Simulation summary

DFT (r2SCAN) gives Rh4Sb4SeS3 in R3 (biaxially strained by +3% in the (0001) plane) a reciprocal of the direction-averaged inverse hole effective mass of 0.405 m0, a strain energy E_s of 24.11 meV atom⁻¹ and a mean biaxial stress (tension positive) of 6.489 GPa. rev-vdW-DF2 predicts that Mo2O2ICl7 in P1 (at 1 GPa) (remark: doubtful) has a reciprocal of the direction-averaged inverse hole effective mass of 1.866 m0. DFT (PBEsol) gives LaAlP2O6 in R-3m (under 5 GPa pressure) (remark: doubtful) a reciprocal of the direction-averaged inverse hole effective mass of 1.819 m0. MS1 gives PdO2F2 in P-1 (remark: doubtful) a reciprocal of the direction-averaged inverse hole effective mass of 4.285 m0.